DFT results

compound	space group	case	functional	remark	result
Cu4PdCa	F-43m, No. 216	-	HSE06	-	mean atomic volume 15.0 Å³ per atom
VFeCoSi	F-43m	on the lattice of VFeCoGa	PBEsol+DMFT	-	largest long-lived d-shell local moment in the paramagnetic state 0.741 μ_B; maximum short-time (τ = 0) d-shell moment 1.806 μ_B
Sn3Si2Ge	Imm2, No. 44	(001) in-plane biaxial strain of -0.5%	LDA	without LO-TO splitting	ω_max(Γ) 392 cm⁻¹
Ca4Al3GaAs4O4	P1	-	DD-r2SCANH+SOC	-	computed direct band gap 3.371 eV
ordered Al2Hf0.5Ti0.5O5	Amm2, No. 38	-	r2SCAN+D3(BJ)	-	directional harmonic mean hole mass ⟨1/m_h*⟩⁻¹ 1.069 mₑ; highest zone-center phonon frequency of the computed cell 886.7 cm⁻¹
Pb5Mg2Se2Te5	R3m, No. 160	-	B1WC	-	computed energy band gap 0.89 eV
ordered MgLaAgSi1.5Ge0.5	C2, No. 5	-	vdW-DF-cx	doubtful: it includes the strain energy of another functional's geometry	formation energy -0.52 eV atom⁻¹
GeSiC	P3m1, No. 156	1.5 GPa	r²SCAN	-	mean atomic volume 13.8 Å³ per atom
ordered PbS0.125Se0.75Te0.125	Cmmm, No. 65	-	HISS+SOC	-	computed direct band gap 0.258 eV
ordered Hg0.125Zn0.875S0.75Te0.25	P3m1, No. 156	(0001) in-plane biaxial strain of +3%, no out-of-plane cell relaxation	r²SCAN	-	ΔE vs. the undeformed cell 17.77 meV per atom; average of the two in-plane principal stresses (tension taken as positive) 3.941 GPa
BeMgCd2TeSe3	Cm	-	r²SCAN	-	mean atomic volume 26.4 Å³ per atom
Al2GaAs3	P31m, No. 157	-	PBEsol	-	aggregate shear-wave velocity V_S 3.051 km/s; Debye temperature from elastic constants 356.5 K
Cu3In2KP2	R-3m, No. 166	in the unit cell of KNa2Cu3P2	PBEsol	without LO-TO splitting	ω_max(Γ) 334 cm⁻¹
ordered ZnAl0.5Ga1.5O4	R-3m, No. 166	-	r²SCAN	-	highest zone-center phonon frequency of the computed cell 724.6 cm⁻¹; formation energy referenced to the Fd-3m phases of ZnGa2O4 and ZnAl2O4 5.536 meV per atom
W3FeV4	Im-3m, No. 229	-	HISS	-	mean atomic volume 13.7 Å³ per atom
NbCaBa2O6	C2/m, No. 12	uniaxially strained by -4.5% along [100]	MS-PBEl	-	computed energy band gap 0.00 eV